| compound | symmetry | case | functional | remark | workfunction [eV] |
|---|---|---|---|---|---|
| orthorhombic BaAuSn(100) surface | Imm2, no. 44 | 7.4 Å slab | r2SCAN+SOC | - | 3.04 |
| LaNi<sub>3</sub>Zn<sub>2</sub> | - | (110) thin film, thickness: approx. 12 Å, indexing: ordered cell, substitution: Co for outermost Ni | HSE12 | doubtful | 3.51 |